Calculated properties

crystal  symmetry  theory  result
orthorhombic InCuSeS(011)  I2_12_12_1  r2SCAN+rVV10  surface energy per unit area 0.61 J/m²
monoclinic Hg8CuAs8P7  Cm  r2SCAN+rVV10  V/N 23.0 Å^3/atom